According to HSE06 hybrid DFT, the As-Be pair (AsC–BeC) in cubic C (carbon) (space group Fd3̄m) (charge 0, spin 1/2, about C3v symmetry, nucleus: Be with 3 C at 1.62 Å and 1 As at 1.89 Å, part of the defect, 1.89 Å from the atom with the most spin) has a principal ⁹Be hyperfine value (smallest in size) of -51 MHz, a principal ⁹Be hyperfine value (middle in size) of -51 MHz and a principal ⁹Be hyperfine value (largest in size) of -55.4 MHz.